Simulation summary

Calculations on the surface reaction Ta(CH3)3Cl2_ads → Ta(CH3)2Cl2_ads + CH3_ads on TaSi2(10-12), Si termination with harmonic transition-state theory on optB88-vdW//rev-vdW-DF2 (remark: the same calculation in rev-vdW-DF2 missed its lab check on barriers) yield a log10 of the forward rate constant in s⁻¹ at 200 °C of 10.4, a log10 of the forward rate constant in s⁻¹ at 300 °C of 10.9, a log10 of the forward rate constant in s⁻¹ at 400 °C of 11.2 and a log10 of the fraction of gas-phase collisions with the surface that lead to reaction at 300 °C of -1.9.

Calculations on a free-standing 0.71 nm thick (111) film of Au [Fm-3m] (3 atomic layers) with PBEsol + non-self-consistent spin-orbit coupling on rescaled r2SCAN geometries yield a density of states at the Fermi level of 0.346 states/(eV atom).

With r2SCAN meta-GGA, we obtain for Al0.83Sc0.17N (wurtzite), In content 8.33% of cation sites (zero external stress, single Al36Sc8In4N48 SQS cell, lowest-lying free (unconstrained) switching path found, 48-f.u. cell) (remark: not checked against measurements) a polarization reversal barrier of 77.7 meV per formula unit.

Calculations on the reaction [C5H7O2]* + RuO4 → [C5H7O2]O2RuO2* at a full inhibitor layer of acetylacetone (enol) (bound by Hacac → C5H7O2* + ½ H2; 3.4 per nm²) on clean (100)-oriented TiN surface (lateral cell area 1.78 nm², under 10 Pa of gas) with transition-state theory on optB88-vdW//r2SCAN+rVV10 (remark: not checked against measurements; each molecule is taken to wait as the bound ion; its electronic state is in doubt; the adsorbed precursor is ionized, so this holds only at about one per cell; with estimated vibrations) yield a log10(k/s⁻¹) from the adsorbed state at 250 °C of -0.3.

Calculations on an Au_Ga center in monoclinic gallia (4i Wyckoff site, 6 O neighbours, mean distance 2.00 Å) with DD-RSH-CAM yield an emission FWHM at 300 K for electron capture in charge state +1 of 0.74 eV.

With DFT-LDA, we obtain for 2D SnS (monolayer, SnS prototype) (under +2% uniaxial strain along the armchair direction, zigzag lattice constant fixed, relaxed from a polar initial structure) (remark: not checked against measurements) a lattice parameter (armchair) of 4.108 Å, a lattice parameter (zigzag) of 4.001 Å, a separation of the two outermost atomic planes of 2.83 Å, an off-center displacement of the metal ions along the armchair axis of 0.199 Å, an in-plane P_2D of 190 pC/m and an effective charge from the dipole moment per metal atom divided by its polar displacement of 4.9 e.

With HSE06 on r2SCAN geometries, we obtain for an In atom (bonded to 5 O; 3.96 Å from the defect) at interstitial H (charge -1; as H on metal; nearest metals In at 1.7 Å, In at 2.1 Å, In at 3.1 Å, Ga at 3.2 Å and Ga at 3.4 Å) in amorphous mixed oxide of indium, gallium and zinc in the atomic proportions 4:1:1 (remark: such values missed their lab check, which had only other elements; a learned potential made the glass; usually not the lowest form at this charge) a ¹¹⁵In quadrupolar coupling constant C_Q of -237 MHz.

With CCSD(T)//PBE0-D3(BJ), we obtain for the gas-phase reaction CH3C(CH2)NC(CH3)NCCH2 → CH3C(NH)NCCH2 + CH2CCH2 (remark: not checked against measurements) a ΔH_298K of reaction of 136.8 kJ/mol.

With PBEsol ΔSCF on r2SCAN+rVV10 geometries, we obtain for a Cl atom (bonded to Si of the surface) of reacted SiHCl3 (split into Cl2H2OSi (with OH from the slab, with no bond to the surface) and Cl (on Si)) on Si(100)-(2×1):H,OH with one of each on every dimer and all OH along the same edge of the row (at a coverage of 0.85/nm²) (remark: not checked against measurements; other products may be lower) a Cl 2p3/2 core-level shift with respect to Si-bound Cl in gaseous SiHCl3 of -3.06 eV.

With HSE06 hybrid DFT, we obtain for Pca21-phase HfO2 with Zr on 75% of cation sites, the Zr dopants taking adjacent cation planes normal to the polar phase's c axis in succession (unstrained Zr24Hf8O64 supercell) an average clamped static dielectric constant of 23.7, a clamped static relative permittivity along a (long axis) of 20.3, an ε22^S (static) of 25.7 and a static dielectric constant along the polar c axis at fixed strain of 25.0.

With r2SCAN meta-GGA, we obtain for interstitial H in amorphous In-Ga-Zn oxide (In:Ga:Zn = 10:1:1) (177-atom sample no. 5, Fermi level at the conduction band minimum, against ½H2) (remark: a learned potential made the glass; the activation energy is too high, to judge by measurements) an E_f + Em (lowest formation energy, long-range migration barrier), q = +1 of -0.44 eV.

With HSE06 on r2SCAN geometries, we obtain for an O atom (bonded to 2 Ga and 1 Zn at 1.85 to 1.92 Å) (the 2nd highest in coupling of 3 such) in amorphous In-Ga-Zn oxide (In:Ga:Zn = 1:3:2) (defect-free, quenched sample 7) (remark: such values missed their lab check; a learned potential made the glass) a ¹⁷O quadrupolar coupling constant C_Q of 4.47 MHz.